First-principles data

An interstitial C atom ($\mathrm{C_{i}}$) in cubic MgZn$_{3}$Se$_{4}$ (P$\bar{4}$3m) (ordered phase of the alloy, optimal growth conditions for incorporation, C chemical potential 0 eV relative to its elemental reference) was studied in r2SCAN with HSE06 band edges (remark: a lower state may be missing; not checked against measurements), where its formation energy with Fermi level in mid gap equals 5.32 eV.
Within r2SCAN with HSE06 band edges, substitutional Rh on the Zn site ($\mathrm{Rh_{Zn}}$) in orthorhombic MgZnO$_{2}$ (Pmc2$_{1}$) (atomically ordered alloy, each species in equilibrium with its pure elemental phase) (remark: not checked against measurements) is found to have a formation energy with Fermi level in mid gap of 3.69 eV and a most stable charge with Fermi level in mid gap of 1 e.
Substitutional H on the Sb site ($\mathrm{H_{Sb}}$) in cubic Al$_{4}$Sb$_{3}$As (P$\bar{4}$3m) (atomically ordered alloy, each species in equilibrium with its pure elemental phase) was studied in r2SCAN+rVV10 with HSE06 band edges (remark: not checked against measurements), where its formation energy with Fermi level in mid gap equals 2.80 eV and its most stable charge with Fermi level in mid gap equals 0.00 e.
Substitutional Sr on the Si site ($\mathrm{Sr_{Si}}$) in orthorhombic Si$_{2}$CN$_{4}$ (Aea2) (μ$_{i}$ = μ$_{i}$(pure element) for every species) was studied in r2SCAN with HSE06 band edges (remark: not converged with the cell's size; not checked against measurements), where its formation energy with Fermi level in mid gap equals 2.20 eV and its most stable charge with Fermi level in mid gap equals -2 e.
Within HSE06 hybrid DFT, an interstitial Ti atom ($\mathrm{Ti_{i}}$) in cubic La$_{2}$O$_{3}$ (μ$_{i}$ = μ$_{i}$(pure element) for every species) (remark: a lower state may be missing; a hybrid suits this metal reservoir poorly; not checked against measurements) is found to have a formation energy with Fermi level in mid gap of -2.38 eV, a most stable charge with Fermi level in mid gap of 4 e, a formation energy with Fermi level at valence band top (charge +4) of -12.27 eV, a formation energy with Fermi level at valence band top (charge +3) of -9.21 eV, a formation energy with Fermi level at valence band top (charge +2) of -5.67 eV and a formation energy with Fermi level at valence band top (charge +1) of -1.74 eV.
Within r2SCAN+rVV10 with HSE06 band edges, Sb on Mg's site in Mg3CdTe4 (P-43m) (an ordered alloy, with the pure elements as reservoirs) (remark: not checked against measurements) is found to have a formation energy with Fermi level in mid gap of 3.18 eV and a most stable charge with Fermi level in mid gap of 1 e.
Within HSE06 hybrid DFT, substitutional Ni on the Al site ($\mathrm{Ni_{Al}}$) in cubic Ga$_{7}$AlAs$_{8}$ (F$\bar{4}$3m) (atomically ordered alloy, each species in equilibrium with its pure elemental phase) (remark: a hybrid suits this metal reservoir poorly; not checked against measurements) is found to have a formation energy with Fermi level in mid gap of 1.46 eV, a most stable charge with Fermi level in mid gap of -1 e, a formation energy with Fermi level at valence band top (charge 0) of 1.95 eV, a formation energy with Fermi level at valence band top (charge -1) of 2.20 eV and a formation energy with Fermi level at valence band top (charge -2) of 3.51 eV.
Substitutional Mg on the In site ($\mathrm{Mg_{In}}$) in cubic InAl$_{3}$As$_{4}$ (P$\bar{4}$3m) (atomically ordered alloy, each species in equilibrium with its pure elemental phase) was studied in HSE06 hybrid DFT (remark: not checked against measurements), where its formation energy with Fermi level in mid gap equals -0.29 eV, its most stable charge with Fermi level in mid gap equals -1 e and its formation energy with Fermi level at valence band top (charge -1) equals 0.78 eV.
Substitutional Sc on the Al site ($\mathrm{Sc_{Al}}$) in luzonite Ga$_{3}$AlAs$_{4}$ (atomically ordered alloy, each species in equilibrium with its pure elemental phase) was studied in rev-vdW-DF2 with HSE06 band edges (remark: not checked against measurements), where its formation energy with Fermi level in mid gap equals -0.04 eV and its most stable charge with Fermi level in mid gap equals 0.00 e.
Substitutional H on the Sb site ($\mathrm{H_{Sb}}$) in cubic Al$_{8}$SbAs$_{7}$ (F$\bar{4}$3m) (atomically ordered alloy, each species in equilibrium with its pure elemental phase) was studied in r2SCAN with HSE06 band edges (remark: not checked against measurements), where its formation energy with Fermi level in mid gap equals 2.67 eV and its most stable charge with Fermi level in mid gap equals 0.00 e.
An interstitial Ag atom ($\mathrm{Ag_{i}}$) in cubic In$_{4}$AsP$_{3}$ (P$\bar{4}$3m) (atomically ordered alloy, each species in equilibrium with its pure elemental phase) was studied in r2SCAN+rVV10 with HSE06 band edges (remark: a lower state may be missing; not checked against measurements), where its formation energy with Fermi level in mid gap equals 1.17 eV and its most stable charge with Fermi level in mid gap equals 1 e.
Within HSE06 hybrid DFT, substitutional Sb on the Bi site ($\mathrm{Sb_{Bi}}$) in α-Bi$_{2}$Te$_{3}$ (μ$_{i}$ = μ$_{i}$(pure element) for every species) (remark: not checked against measurements) is found to have a formation energy with Fermi level in mid gap of 0.33 eV, a most stable charge with Fermi level in mid gap of 0.00 e and a formation energy with Fermi level at valence band top (charge 0) of 0.33 eV.